Calculated properties

When the (100) surface of HfCoSi (I4/mmm) (3.7 Å film) is calculated with mBEEF (remark: doubtful: it includes the strain energy of another functional's geometry), the surface energy is 2.5 J m-2.
When wurtzite indium bismuthide(11-20) surface (7.1 Å thick film) is calculated with HSE06 (remark: doubtful: it includes the strain energy of another functional's geometry), the surface energy is 0.3 J m-2.
We ran HSE06 on tetragonal CoPt<sub>8</sub>(110) surface (#139) (5.8 Å thick film) (remark: doubtful: it includes the strain energy of another functional's geometry) and found that its surface energy is 2.0 J m-2.
We ran HISS on trigonal CsScCdBr<sub>6</sub>(11-20) surface (#149) (7.0 Å thick film) (remark: doubtful: it includes the strain energy of another functional's geometry) and found that its surface energy is 0.1 J m-2.
When hexagonal Sc<sub>3</sub>Ru<sub>2</sub>PdIn<sub>3</sub>(10-10) surface (#189) (19.8 Å thick film) is calculated with optB88-vdW (remark: doubtful: it includes the strain energy of another functional's geometry), the surface energy is 1.4 J m-2.
We ran r2SCAN+rVV10 on the (100) surface of ScTaCo2Bi2 (Pmn21) (4.3 Å film) and found that its surface energy is 1.7 J m-2.
When rhombohedral AuSn<sub>2</sub>Sb(10-10) surface (#166) (3.6 Å thick film) is calculated with HSE06 (remark: doubtful: it includes the strain energy of another functional's geometry), the surface energy is 0.5 J m-2.
We ran LDA on the (111) surface of CmPd3 (Pm-3m) (9.4 Å film) (remark: not the ground state; doubtful: it includes the strain energy of another functional's geometry) and found that its surface energy is 1.6 J m-2.
We ran r2SCAN+D3(BJ)-ATM on triclinic BaI<sub>4</sub>(100) surface (#2) (11.5 Å thick film) (remark: doubtful: it includes the strain energy of another functional's geometry) and found that its surface energy is 0.2 J m-2.
When orthorhombic MgSc<sub>2</sub>In(110) surface (#47) (7.7 Å thick film) is calculated with r2SCAN, the surface energy is 1.1 J m-2.
We ran MACE-MPA-0 (machine-learned potential) on tetragonal HfV<sub>2</sub>WN<sub>2</sub>(110) surface (#99) (8.7 Å thick film) and found that its surface energy is 1.8 J m-2.
We ran r2SCAN on hexagonal Mg<sub>3</sub>CuAl<sub>3</sub>Ge<sub>2</sub>(10-10) surface (#189) (5.8 Å thick film) and found that its surface energy is 1.0 J m-2.
We ran r2SCAN+SOC on monoclinic V<sub>7</sub>W<sub>2</sub>Mo<sub>2</sub>(100) surface (#12) (10.8 Å thick film) (remark: doubtful: it includes the strain energy of another functional's geometry) and found that its surface energy is 3.2 J m-2.
When the (10-10) surface of IrAl6Si2 (P-62m) (5.8 Å film) is calculated with LDA (remark: doubtful: it includes the strain energy of another functional's geometry), the surface energy is 1.1 J m-2.
When the (101) surface of BaAl2Si2 (I4/mmm) (4.0 Å film) is calculated with HSE06 (remark: doubtful: it includes the strain energy of another functional's geometry), the surface energy is 0.9 J m-2.
We ran MACE-MPA-0 (machine-learned potential) on the (001) surface of GaNbO4 (P2/c) (9.9 Å film) and found that its surface energy is 1.0 J m-2.
We ran BEEF-vdW on tetragonal MoRh<sub>3</sub>Zn<sub>2</sub>(110) surface (#123) (8.0 Å thick film) (remark: doubtful: it includes the strain energy of another functional's geometry) and found that its surface energy is 1.9 J m-2.
We ran PBEsol on tetragonal aluminum antimonide(100) surface (#136) (18.7 Å thick film) and found that its surface energy is 0.4 J m-2.
When SmB2C2(101) surface (P4/mbm, #127) (7.6 Å film) is calculated with PBEsol, the surface energy is 2.0 J m-2.
When monoclinic La<sub>2</sub>PtSi<sub>2</sub>(010) surface (#12) (8.6 Å thick film) is calculated with HSE03 (remark: doubtful: it includes the strain energy of another functional's geometry), the surface energy is 1.3 J m-2.
We ran LDA on hexagonal Ta<sub>2</sub>WN<sub>3</sub>(11-20) surface (#187) (8.7 Å thick film) (remark: doubtful: it includes the strain energy of another functional's geometry) and found that its surface energy is 3.1 J m-2.
We ran HISS on the (100) surface of Ca2AlF8 (C2/m) (8.8 Å film) (remark: doubtful: it includes the strain energy of another functional's geometry) and found that its surface energy is 0.6 J m-2.
We ran HSE06 on orthorhombic In<sub>2</sub>Sn<sub>5</sub>(100) surface (#71) (5.0 Å thick film) (remark: doubtful: it includes the strain energy of another functional's geometry) and found that its surface energy is 0.3 J m-2.
We ran PBEsol on hexagonal Hf<sub>2</sub>Mn<sub>3</sub>Ge(10-10) surface (#194) (8.5 Å thick film) and found that its surface energy is 2.8 J m-2.